tetragonal La2CoPd3Ge4 (P4mm) / r²SCAN / width of hyperbolic range: 0.00 eV / mean interband ε2 from 800 to 2500 nm: 35
tetragonal Ru2GaGe (P4/mmm) / r²SCAN / width of hyperbolic range: 0.00 eV / mean interband ε2 from 800 to 2500 nm: 4.6
tetragonal La2CuIn (P4/mmm) / r²SCAN / width of hyperbolic range: 0.00 eV / mean interband ε2 from 800 to 2500 nm: 31
Ca2Zn6Al (P-3m1) / r²SCAN / width of hyperbolic range: 0.00 eV / mean interband ε2 from 800 to 2500 nm: 59
hexagonal La3Pt2AgIn3 (P-62m) / r²SCAN / width of hyperbolic range: 0.00 eV / mean interband ε2 from 800 to 2500 nm: 33
trigonal Mg3PtCu2 (P-3m1) / r²SCAN / width of hyperbolic range: 0.00 eV / mean interband ε2 from 800 to 2500 nm: 30
tetragonal La2MgIn (P4/mmm) / r²SCAN / width of hyperbolic range: 0.00 eV / mean interband ε2 from 800 to 2500 nm: 29
Sr2GaSn (Amm2) / r²SCAN / width of hyperbolic range: 0.36 eV / mean interband ε2 from 800 to 2500 nm: 9.5